According to HSE06+rVV10 on r2SCAN+rVV10 geometries, single Mo atom on free-standing ML 1T-SnS$_2$ with a top-bottom S vacancy pair at the shortest possible separation (remark: the same calculation in r2SCAN+rVV10 missed its lab check) has an energy relative to the free atom (at the transition state for passing through) of -3.00 eV and an energy relative to an adatom on the pristine sheet (at the transition state for passing through) of 0.53 eV.
At the DFT (LDA) level, tetragonal (P42/nmc) HfO$_2$ doped with Sn on 6.25% of the cation sites, plus uncompensated vacancies on 3.12% of the O sites (stress-free, one quasi-random Hf30Sn2O62 cell) (remark: not checked against measurements; the tetragonal cell is distorted, and is tetragonal only on average; the cell is held, and may deform if free) shows a mean optical permittivity of 5.38.
According to rev-vdW-DF2 with HSE06 band edges, lanthanum at the carbon position in 4H-CSi (on the 2b site with 4 Si neighbours at a mean 1.88 Å, with the pure elements as reservoirs) (remark: not converged with the cell's size; not checked against measurements) has a formation energy with Fermi level in mid gap of 11.23 eV and a most stable charge with Fermi level in mid gap of 2 e.
At the ωB97M-V//ωB97X-D3(BJ) level, the gas-phase dissociation Mo(NtBu)2Me2 → Mo(NtBu)Me2 + NtBu (remark: not checked against measurements; the double hybrid and the other functionals disagree) shows a bond dissociation energy at 0 K of 4.92 eV.
According to rev-vdW-DF2//r2SCAN+rVV10, the reaction O-H* + (O)2SiHCl* → (O)3SiH* + HCl (later ligand exchange; following O-H* + SiHCl3 → O-SiHCl2* + HCl and then O-H* + O-SiHCl2* → (O)2SiHCl* + HCl; the grafted Si is bonded to two O of the surface) on amorphous SiO$_2$ with a surface OH concentration of 4.1 per nm² (1.45 nm² cell) (remark: not checked against measurements; may be largely strain; one patch of a glass that a learned potential made) has a reaction energy (to the separated products) of 1.83 eV, a reaction energy (to the adsorbed products, before desorption) of 1.62 eV and a desorption energy of the gaseous product of 0.21 eV.
According to RPBE//rev-vdW-DF2, loss of one I atom from adsorbed SiBr$_2$I to the surface, forming SiBr$_2$* and I*, on Si-terminated TaSi$_2$(10$\bar{1}$2) has an activation barrier from the adsorbed reactant of 0.11 eV.
According to hybrid DFT (HSE06), a Si dangling bond (backed by two Si and one Ge) with added Cl near the interface of HfO2/SiO2 on Si0.75Ge0.25(001) strained to Si (0.5 Å into the Si0.75Ge0.25 from interface 1, the upper (001) face of Si0.75Ge0.25 against SiO2) (remark: one site in one model) has a net spin moment (charge state 0) of 0.00 μB, a length of the Cl atom's shortest bond, to Si (charge state 0) of 2.068 Å and an intrinsic atomic orbital (IAO) charge of the Cl atom (charge state 0) of -0.28 e.
According to optB88-vdW//rev-vdW-DF2, Ru(cymene)(tmm) adsorbed on Ru(0001) (cymene: p-cymene, tmm: trimethylenemethane) (remark: the same calculation in rev-vdW-DF2 missed its lab check on binding energies) has a harmonic free energy of adsorption at 10 Pa (200 °C) of -0.39 eV, a harmonic free energy of adsorption at 10 Pa (300 °C) of -0.09 eV and a harmonic free energy of adsorption at 10 Pa (400 °C) of 0.20 eV.
According to scalar-relativistic MP2, an isolated pair of neutral B and Pt atoms (lowest electronic state found, spin-unrestricted) (remark: unlike r2SCAN's) has a net number of unpaired spins (0.25 Å apart) of 1.
At the DFT (r2SCAN) level, a Ga atom (with a share of the trapped electrons; neighbours O at 1.87, 1.93, 1.97 and 2.28 Å; nearest metal Ga at 2.51 Å; 1.59 Å from the defect) at an O vacancy (charge 0; the missing O was bonded to 1 In and 2 Ga; nearest metals Ga at 1.6 Å, Ga at 1.8 Å, In at 2.3 Å, Zn at 2.9 Å and Zn at 3.0 Å) in amorphous InGaZnO4 (remark: not checked against measurements; a learned potential made the glass; with the core hole its sign may differ) shows an initial-state Ga 1s binding-energy shift (relative to its element's mean in the defect-free film) of 0.05 eV and an initial-state Ga 1s binding-energy shift (relative to the same atom without the defect) of 0.48 eV.
At the DFT-PBEsol level, interfacial F in the Rh(111)/Ti-TiN(111) coincidence interface (Ti-terminated TiN) (one solute atom per 1.00 nm², matched at 16:13 surface cells, rotated by 13.9°, TiN strained by -0.4% and -0.4%) (remark: the same calculation in r2SCAN missed its lab check; an idealized interface, with no sites tried inside the TiN; the conductor would break within itself first) shows a Rice-Wang change in the work of separation per solute atom (negative if embrittling) (solute on the Rh fracture surface) of -1.65 eV.
According to r2SCAN+rVV10, a surface Ir atom (bonded to 9 Ir, and to Xe of the adsorbate; level with the adsorbate-free surface's top heavy atom) beside reacted XeF2 (split into Xe (on Ir) and 2 × F (on Ir)) on bare (111)-oriented iridium surface (coverage 0.98 per nm²) (remark: other products may be lower) has a shortest bond length Ir-Ir of 2.68 Å, a longest bond length Ir-Ir of 2.77 Å and a bond length Ir-Xe (to the adsorbate) of 3.01 Å.
According to HSE06 (relaxed in HSE06), one added water molecule (whole or as two hydroxyls) in amorphous In-Ga-Zn oxide (In:Ga:Zn = 4:2:3) (at a site beside a void where it rests at charge 0 as two hydroxyls, with O bonded to Zn at 2.00 Å, In at 2.28 Å, In at 2.30 Å, and O bonded to Ga at 1.92 Å, In at 2.25 Å) (remark: a learned potential made the glass; not checked against measurements, and a related check on crystals missed; one site in one model) has an energy as two hydroxyls less that as the whole molecule of -0.89 eV.
According to a collision-limit estimate on ωB97M(2)//PBE0-D3(BJ), the gas-phase reaction TaCl4(NHMe) → TaCl4 + NHMe (remark: not checked against measurements) has a log10 of an upper bound on the high-pressure rate constant in s⁻¹ (200 °C) of -18.4, a log10 of an upper bound on the high-pressure rate constant in s⁻¹ (300 °C) of -11.9 and a log10 of an upper bound on the high-pressure rate constant in s⁻¹ (400 °C) of -7.4.
According to rev-vdW-DF2, an ordered monolayer of the carboxylic acid C5H10O2 (R-COOH → RCOO* + ½ H2, R = butyl) on bare Au(111) (5.49 molecules per nm², 2 per cell) (remark: not checked against measurements; without the herringbone reconstruction) has a reaction energy per molecule (from the uncoated surface and the gas, negative if favourable) of -0.04 eV, a reaction energy per area (from the uncoated surface and the gas, negative if favourable) of -0.2 eV/nm² and a work function of the uncoated surface of 5.48 eV.
According to DFT (LDA), a parallel bilayer of GaSe midway between AbbA BccB and AbbA CaaC stacking (sites lettered from the bottom, anions in capitals, in an applied vertical field D/ε0, positive upward, atoms held fixed) (remark: not checked against measurements) has an energy relative to AbbA BccB stacking at 2 V/nm of 14.17 meV per unit cell.
At the HSE06 on r2SCAN+rVV10 geometries level, Al-doped antipolar orthorhombic Pbca Hf$_{0.5}$Zr$_{0.5}$O$_2$ with 6.25% Al on the cation sites and 1.56% charge-compensating O vacancies on the O sites (clamped to the polar phase's (111) plane at +3% biaxial strain, in its own lowest orientation, one quasi-random Hf15Zr15Al2O63 cell) (remark: not checked against measurements) shows a computed band gap (counting any defect levels) of 5.4 eV.
According to RPBE on rescaled r2SCAN geometries, an isolated 0.5 nm thick (100) slab of NbP (space group I4$_1$md, no. 109) (3 atomic layers, 300 K, current along [001]) (remark: not checked against measurements; functionals differ widely on its moments) has a ballistic conductance per width (Fermi level shifted by -0.2 eV) of 1.72 G₀/nm, a ballistic conductance per width (Fermi level shifted by -0.1 eV) of 1.36 G₀/nm, a ballistic conductance per width (Fermi level shifted by +0.1 eV) of 1.32 G₀/nm and a ballistic conductance per width (Fermi level shifted by +0.2 eV) of 1.30 G₀/nm.
At the RPBE//rev-vdW-DF2 level, the elementary step MoOCl$_4$* + B* ⟶ MoOCl$_3$* + BCl* on B-precovered Mo(110) at 23.2 B per nm² (1.12 nm² cell) (remark: an adsorbed state may be short-lived; the barrier may be too high, as the path starts above the reactants' lowest state; DFT didn't follow the whole path) shows an activation barrier from the separately adsorbed reactants of 1.51 eV.
At the PBEsol on r2SCAN+rVV10 geometries level, a (0001)-cut slab of B4 (wurtzite, P63mc) ZnO with 2 cationic layers and vacuum on both sides (2×2 cell, with 2 × (OH⁻ added on the positive face and H⁺ added on the negative face) per 36 Å² cell) (remark: not checked against measurements; rough, as the bare film leaves this phase) shows an energy change from the bare film (per pair of charges put on the faces, taking up H2O, negative if favorable) of -0.584 eV.
At the DFT (r2SCAN) level, an isolated 0.84 nm thick (110) slab of AlRh (space group Pm$\bar{3}$m, no. 221) (4 atomic layers) (remark: this method missed its lab check on elements' work functions) shows a work function of 4.88 eV.
At the r2SCAN+rVV10 level, ytterbium-doped wurtzite GaN (4.17% of cation sites) (stress-free, one quasi-random Ga46Yb2N48 cell) (remark: not checked against measurements) shows a lattice constant a of 3.199 Å and a lattice constant c of 5.195 Å.
At the DFT (r2SCAN) level, an O atom (bonded to 1 In and 2 Ga; 2.93 Å from the defect) at interstitial H (charge -1; as a hydroxyl; nearest metals Ga at 2.6 Å, In at 2.6 Å, In at 2.6 Å, In at 2.7 Å and In at 3.2 Å) in amorphous In-Ga oxide (In:Ga = 1:1) (remark: not checked against measurements; a learned potential made the glass; it may ionize in a larger cell; metals trap two of the electrons, and in HSE06 such forms are almost never as stable as charge +1; without the cell's charged background, about 0.2 eV higher per unit of positive charge; with the core hole its sign may differ) shows an initial-state O 1s binding-energy shift (relative to its element's mean in the defect-free film) of 0.26 eV and an initial-state O 1s binding-energy shift (relative to the same atom without the defect) of -0.07 eV.
According to ωB97M-V/SMD//B3LYP-D4, the aqueous cleavage of the Si-O bond of Si(OSi(OH)3)2F-OSi(OH)3 (a cluster model of SiO2) by HF with H3O⁺ (3 further explicit waters, etchant at 1 mol/L, its parts already together, associative path) (remark: this method missed its lab check) has an electronic energy of the reactant complex relative to the separated reactants of -60.6 kJ/mol, an electronic energy of the first transition state relative to the separated reactants (Si-F forms and H transfer) of -15.5 kJ/mol, an electronic energy of the intermediate relative to the separated reactants (adduct) of -37.6 kJ/mol, an electronic energy of the second transition state relative to the separated reactants (Si-O breaks and H transfer) of -28.4 kJ/mol and an electronic energy of the product complex relative to the separated reactants of -56.7 kJ/mol.
According to r2SCAN+rVV10, vacancy-compensated Sr-doped Hf$_{0.5}$Zr$_{0.5}$O$_2$ (monoclinic, P21/c) with 3.12% Sr on cation sites and 1.56% vacancies on O sites (clamped to the polar phase's (001) plane at +3% biaxial strain, in its own lowest orientation, one quasi-random Zr16Hf15SrO63 cell) has a volume per cation site of 35.49 Å³ and a mean in-plane stress (positive if tensile) of 3.5 GPa.
At the PBE0-D3(BJ) on r2SCAN+rVV10 geometries level, one He atom in porous OSG (SiCOH) network of composition Si$_{27}$C$_{18}$O$_{45}$H$_{54}$ with three Si atoms for every two methyl groups (at one cell's bottleneck, centred 2.62 Å from the nearest atom of the undisturbed glass, closest contact He to H 2.72 Å) (remark: not checked against measurements; the glass is a bond-switching model) shows a barrier to permeation (highest point of the easiest path through the glass, relative to the free gas) of -0.03 eV and a barrier to diffusion (highest point of the easiest path through the glass, relative to the lowest site) of 0.01 eV.
At the ωB97M-V//PBE0-D3(BJ) level, the gas-phase reaction Zr(NMe2)4(NCMe) → Zr(NMe2)4 + MeCN (NCMe: acetonitrile) (remark: not checked against measurements) shows a bond dissociation enthalpy at 298 K of 29.0 kJ/mol, a Gibbs energy of reaction at 298 K and 1 bar of -12 kJ/mol, a Gibbs energy of reaction at 500 K and 1 bar of -41 kJ/mol and a Gibbs energy of reaction at 700 K and 1 bar of -70 kJ/mol.
At the DFT (r2SCAN) level, Ti-doped wurtzite Al$_{0.67}$Sc$_{0.33}$N with Ti on 18.8% of cation sites and charge-compensating vacancies on 6.25% of cation sites (stress-free, one quasi-random Al20Sc16Ti9N48 cell, single domain) (remark: the same calculation in r2SCAN+rVV10 missed its lab check) shows a piezoelectric constant d33 of 202.6 pm/V, a piezoelectric constant d31 of -64.7 pm/V, a piezoelectric constant d15 of -0.4 pm/V and a piezoelectric constant d33,f of a clamped film (along c) of 48.45 pm/V.
According to r2SCAN-D4//rev-vdW-DF2, the sublimation of 1/2 mol of solid Nb$_2$I$_{10}$ to give 1 mol of gaseous NbI$_5$ (molecular crystal, space group P-1, 1 formula unit per primitive cell) (remark: the same calculation in rev-vdW-DF2 missed its lab check on differences between like compounds) has a static sublimation energy (no vibrations) of 104.6 kJ/mol and a sublimation enthalpy at 298 K of 99.8 kJ/mol.
According to scalar-relativistic r2SCAN, the nickel–technetium neutral-atom pair in isolation (lowest electronic state found, classical scattering by the repulsive part of the potential, by centre-of-mass energy) (remark: not checked against measurements) has a momentum-transfer cross section (at 100 eV) of 3.72 Å², a momentum-transfer cross section (at 300 eV) of 2.40 Å², a momentum-transfer cross section (at 1000 eV) of 1.37 Å² and a momentum-transfer cross section (at 3000 eV) of 0.745 Å².
According to scalar-relativistic r2SCAN, the carbon–cobalt neutral-atom pair in isolation (lowest electronic state found, positive if the Co end is positive) has a dipole moment (0.1 Å apart) of -0.18 D, a dipole moment (0.125 Å apart) of -0.01 D, a dipole moment (0.15 Å apart) of 0.24 D, a dipole moment (0.2 Å apart) of 0.57 D, a dipole moment (0.25 Å apart) of -1.71 D and a dipole moment (0.3 Å apart) of -2.07 D.
At the r2SCAN+rVV10 level, the band of the antisymmetric Si-H stretch of SiH2 bonded to Cl and Ge (one mode per cell) at the reacting site after the step SiH2Cl2(g) → SiH2Cl* + Cl* (at the two atoms of one dimer (bare Si and bare Ge)) on Si(001)-(2×1) surface terminated with hydrogen except at the reaction site (2.4 nm² cell) (remark: the product may have lower forms) shows a mean length of the stretching bonds of 1.484 Å and a Cartesian force constant between the bond's two atoms (along the bond) of 16.8 eV/Å².